Simulation summary

formula	symmetry	system	method	result
Mg2Zn2Se3Te	Cm	neutral Te vacancy, 32-atom cell	DFT (r2SCAN)	calculated largest E_g near the Fermi energy 2.147 eV; calculated occupied-unoccupied gap 2.147 eV
(111)-oriented Mn3 Pt1 surface	Pm3̄m, cubic	4.1 Å film	DFT (r2SCAN)	density of electronic states g(E) within roughly 0.2 eV on either side of the Fermi level 1.336 states/eV per atom; spin polarization near the Fermi level 44.44 %; maximum site-projected spin moment 2.704 Bohr magnetons